{"compound": "gas-phase dissociative ionization e⁻ + SnMe3(OSiH3) → SnMe2(OSiH3)⁺ + CH3 + 2 e⁻", "method": "B2GP-PLYP-D3(BJ)//ωB97X-D3(BJ)", "remark": "not checked against measurements", "0 K thermochemical threshold energy [eV]": 9.56}
{"compound": "m-Hf0.5Zr0.5O2 (001) slab in vacuum (P21/c, 6 cation layers)", "system": "Hf and Zr in alternate planes, with 1 × (O replaced by 2 Cl) on each face per 27 Å² cell", "method": "r2SCAN+rVV10", "remark": "not checked against measurements", "mean bond length of Cl bound to 1 cation (at the face with the higher vacuum level) [Å]": 2.38, "mean Bader charge of Cl bound to 1 cation (at the face with the higher vacuum level) [e]": -0.63, "average metal–chlorine bond distance for Cl bonded to 2 cations on the side with the higher vacuum level [angstrom]": 2.64, "average Bader charge of 2-fold cation-coordinated chlorine at the higher-vacuum-level surface [e]": -0.66, "average metal–oxygen bond distance for O bonded to 3 cations on the side with the higher vacuum level [angstrom]": 2.12, "average Bader charge of 3-fold cation-coordinated oxygen at the higher-vacuum-level surface [e]": -1.28}
{"compound": "pristine TiN(100)", "system": "C atom (in C2H6N; bonded to 3 H and N; one of 2 alike) of the adsorbed product of the step SiMe3(NMe2) → SiMe3* + NMe2*, coverage 0.86 per nm²", "method": "r2SCAN on r2SCAN+rVV10 geometries", "remark": "the product may have lower forms; the hole is probably overscreened in this small cell", "net Bader charge of the core-ionized carbon atom, core-hole charge included [e]": -0.74, "core-hole-induced increase in the adsorbate's Bader electron count (overestimates CT)": 0.55}
{"compound": "amorphous In-Ga-Zn oxide (In:Ga:Zn = 1:3:2)", "system": "O atom (bonded to 2 In and 1 Ga; 3.17 Å from the defect) at interstitial H (charge +1; as a hydroxyl; nearest metals Zn at 2.5 Å, In at 2.7 Å, Zn at 2.8 Å, Ga at 3.0 Å and Zn at 3.0 Å)", "method": "r2SCAN", "remark": "such values missed their lab check; a learned potential made the glass", "oxygen-17 quadrupolar coupling C_Q [MHz]": 4.13, "η (EFG)": 0.44}
{"compound": "wurtzite Zn0.67Mg0.33O with tin substituted on 4.17% of cation sites and a compensating cation-vacancy concentration of 4.17% of cation sites", "system": "stress-free, one quasi-random Zn28Mg16Sn2O48 cell", "method": "r2SCAN+rVV10", "remark": "not checked against measurements", "ε⊥^S (static, E ⊥ c)": 7.25, "static k value along c at fixed strain": 11.23}
{"compound": "polar orthorhombic HfO2", "space_group": "Pca2_1", "system": "tantalum interstitial defect (Ta_{i}), in the lowest form on its migration path", "method": "r2SCAN", "remark": "depends on the cell's size; a rival form or path lies close; the supercell may bias an open shell's anisotropy; not checked against measurements", "minimum principal component of the elastic dipole tensor, charge state +2, Fermi level at the valence band maximum (positive for expansion) [eV]": 19.9, "intermediate principal double-force moment of the defect (elastic dipole, positive = expansive), charge +2, Fermi level at the top of the valence band [eV]": 26.8, "largest principal elastic dipole component, q = +2, Fermi level referenced to and set at the VBM (positive sign for lattice dilation) [eV]": 30.0}
{"compound": "Ga2O3 in the amorphous state", "system": "H atom (of a hydroxyl; nearest O at 1.014 and 1.56 Å; its O has Ga at 1.90 Å (which has 4 O), Ga at 1.91 Å (5 O)) at an O vacancy holding two H (charge +2; as one H on metal and a hydroxyl; the missing O was bonded to 4 Ga; nearest metals Ga at 1.8 Å, Ga at 2.1 Å, Ga at 2.2 Å, Ga at 2.4 Å and Ga at 3.3 Å)", "method": "r2SCAN", "remark": "such values missed their lab check, which had only other elements; a learned potential made the glass", "C_Q (e²qQ/h) of ²H [MHz]": 0.157, "η (EFG)": 0.13}
{"compound": "Ir", "space_group": "Fm-3m", "system": "free-standing 3.11 nm thick (111) film, 14 atomic layers, with 7.8 O atoms/nm² adsorbed in an ordered layer on the top face, 300 K, current along [1-21]", "method": "r2SCAN", "remark": "not checked against measurements", "ballistic electrical conductance per unit width with a rigid -0.2 eV shift of the Fermi level [G₀/nm]": 58.8, "ballistic electrical conductance per unit width with a rigid -0.1 eV shift of the Fermi level [G₀/nm]": 59.3, "ballistic electrical conductance per unit width with a rigid +0.1 eV shift of the Fermi level [G₀/nm]": 58.5, "ballistic electrical conductance per unit width with a rigid +0.2 eV shift of the Fermi level [G₀/nm]": 58.5}
{"compound": "Re4Si2Y", "space_group": "P4_2/mnm", "system": "r2SCAN structure", "method": "PBEsol", "ballistic-limit conductance per cross-sectional area, current crossing the (001) plane [×10¹⁵ S/m²]": 0.615, "ballistic-limit conductance per cross-sectional area, current crossing the (100) plane [×10¹⁵ S/m²]": 0.398, "ballistic-limit conductance per cross-sectional area, current crossing the (110) plane [×10¹⁵ S/m²]": 0.381, "ballistic-limit conductance per cross-sectional area, current crossing the (101) plane [×10¹⁵ S/m²]": 0.592, "ballistic-limit conductance per cross-sectional area, current crossing the (111) plane [×10¹⁵ S/m²]": 0.566}
{"compound": "gas-phase dissociative ionization e⁻ + MgH(OMe) → Mg(OMe) + H⁺ + 2 e⁻", "method": "CCSD(T)//ωB97X-D3(BJ)", "remark": "not checked against measurements", "0 K thermochemical threshold energy [eV]": 16.57}
{"compound": "lone Co adatom on an Ti-doped Co(0001) surface (1/4 of top-layer sites substituted)", "method": "RPBE", "remark": "not checked against measurements; the added element's arrangement is assumed", "lowest hopping diffusion barrier [eV]": 0.755, "Ea for exchange with a surface atom [eV]": 1.266}
{"compound": "reaction W((CH3)3CN)2(N(CH3)2)2* + O* → W((CH3)3CN)2(CH3NCH2)(N(CH3)2)* + OH* on W(110)", "method": "RPBE//rev-vdW-DF2", "transition-state energy relative to the separately adsorbed reactants [eV]": 2.00}
{"compound": "aqueous cleavage of the Si-O bond of Si(OH)2-O in the ring Si(OH)2O(SiH2O) (a cluster model of strained SiO2) by F⁻", "system": "3 further explicit waters, etchant at 1 mol/L, associative path", "method": "ωB97M-V/SMD//B3LYP-D4", "remark": "this method missed its lab check", "ΔEel(separated reactants → reactant complex) [kJ/mol]": -61.4, "electronic energy of transition state 1 (silicon–fluorine bond formation) referenced to the infinitely separated reactants [kJ/mol]": -49.5, "ΔE_elec of the intermediate (adduct) vs. separated reactants [kJ/mol]": -109.9, "ΔE(TS2, Si–O cleavage) relative to separated reactants [kJ/mol]": -103.8, "ΔEel(separated reactants → product complex) [kJ/mol]": -145.5}
{"compound": "amorphous SiO2 with 4.1 Si-CH3 groups/nm²", "system": "O atom (in a molecule with no bond to the surface; bonded to H and S; donating an H bond to O) of intact adsorbed MeSO3H, coverage 0.69 per nm²", "method": "r2SCAN on r2SCAN+rVV10 geometries", "remark": "one small patch, and a learned potential made the glass", "ground-state Bader charge of O [e]": -1.31, "net Bader charge of the core-ionized oxygen atom, core-hole charge included [e]": -0.96, "core-hole-induced increase in the adsorbate's Bader electron count (overestimates CT)": 0.10}
{"compound": "wurtzite GaN", "space_group": "P63mc", "system": "K on Ga's site", "method": "DD-RSH-CAM", "ZPL position for electron capture by a center of charge -1 [eV]": 1.62, "relaxation energy for electron capture in charge state -1 [eV]": 0.74, "average phonon energy ⟨ħω⟩ for electron trapping at a defect of charge -1 [meV]": 57, "lower bound to the Huang-Rhys S factor for electron capture at a centre in charge state -1": 13.1, "classical nonradiative multiphonon (NMP) barrier for electron capture in charge state -1 [eV]": 0.26, "luminescence band maximum for radiative capture of an electron by the defect with charge -1 [eV]": 0.88}
{"compound": "C6H6 surface species on an MoSi2(112) slab (tetragonal, Si-terminated)", "method": "r2SCAN+rVV10//rev-vdW-DF2", "remark": "the same calculation in rev-vdW-DF2 missed its lab check on binding energies", "Gibbs free energy change on adsorption (harmonic) at 200 °C and 10 Pa [eV]": 0.34, "Gibbs free energy change on adsorption (harmonic) at 300 °C and 10 Pa [eV]": 0.60, "Gibbs free energy change on adsorption (harmonic) at 400 °C and 10 Pa [eV]": 0.86}
{"compound": "amorphous oxide with a metal composition of In:Ga:Zn = 2:1:1", "system": "O atom (bonded to 3 In and 1 Zn at 1.92 to 2.56 Å), defect-free, quenched sample 2", "method": "LAK on r2SCAN geometries", "remark": "such values missed their lab check; a learned potential made the glass", "oxygen-17 quadrupolar coupling C_Q [MHz]": 3.46}
{"compound": "NiSi2", "space_group": "Fm-3m", "system": "freestanding nanowire (growth direction [100], diameter 0.61 nm), 12 atoms per repeat, as Ni4Si8", "method": "RPBE on rescaled r2SCAN geometries", "remark": "partly reconstructed from the ideal cut; run without spin, though it may be magnetic", "density of states at the Fermi level [states/(eV atom)]": 0.663}
{"compound": "AlN", "system": "carbon substitutional on aluminum (C_{Al}), charge +2, spin 1/2, about Cs symmetry, nucleus: Al with 4 N at 1.86 to 1.88 Å, 1.88 Å from the atom with the most spin, mean of 2 alike", "method": "HSE06", "remark": "the isotropic part lacks core polarization", "smallest-magnitude principal value of the ²⁷Al hyperfine tensor [MHz]": -26.4, "principal ²⁷Al hyperfine coupling of second-largest magnitude [MHz]": -29.8, "²⁷Al principal hyperfine constant Aii (largest in magnitude) [MHz]": -30.5}
{"compound": "Cu2Sc", "space_group": "I4/mmm", "method": "RPBE", "remark": "not checked against measurements", "a-axis Drude plasma energy squared [eV²]": 21.7, "ħ²ω_p² (Drude, E ∥ c) [eV²]": 17.3}
{"compound": "amorphous Ga-Zn oxide (Ga:Zn = 5:1)", "system": "Ga atom (neighbours O at 1.85, 1.92, 1.93, 1.98 and 2.02 Å; nearest metal Ga at 2.79 Å; 4.83 Å from the defect) at an O vacancy (charge +1; the missing O was bonded to 3 Ga and 1 Zn; nearest metals Ga at 1.6 Å, Ga at 1.9 Å, Zn at 2.6 Å, Ga at 2.8 Å and Ga at 3.6 Å)", "method": "r2SCAN", "remark": "a learned potential made the glass; this form is never the stable one in HSE06", "spin-up minus spin-down s-electron count in the atomic PAW sphere [electrons]": 0.001, "p spin population ρp inside the atom's PAW sphere [electrons]": 0.001, "l = 2 spin population in the atom's PAW augmentation sphere [electrons]": 0.001}
{"compound": "HNEtMe adsorbed on bare Cu(111)", "system": "coverage 1.14 per nm², intact", "method": "r2SCAN+rVV10", "shortest N(adsorbate)-Cu(surface) bond length [angstrom]": 2.13, "largest change in d(C–N) from the free to the adsorbed molecule [angstrom]": 0.028, "largest change in d(C–H) from the free to the adsorbed molecule [angstrom]": -0.010}
{"compound": "Nb(CH3)2 on Si-terminated NbSi2(10-12)", "method": "rev-vdW-DF2", "remark": "a bond is so stretched that an adsorbate may be little more than its pieces", "net charge of the adsorbed species by Bader analysis [e]": -0.23, "ΔΦ upon adsorption (1 adsorbate per 1.53 nm²) [eV]": -0.63, "highest harmonic vibrational frequency of the adsorbate [cm-1]": 3030}
{"compound": "amorphous oxide of In and Ga in the atomic ratio 3:1", "system": "O atom (bonded to 2 In and 1 Ga at 1.87 to 2.12 Å) (the higher in coupling of 2 such), defect-free, quenched sample 1", "method": "LAK on r2SCAN geometries", "remark": "such values missed their lab check; a learned potential made the glass", "oxygen-17 quadrupolar coupling C_Q [MHz]": 5.26}